{"formula": "SrAl2PbO6", "sg": "P4/mmm", "case": "3 GPa", "xc": "PET-OMAD-S (machine-learned potential)", "volume per atom [Å³/atom]": 11}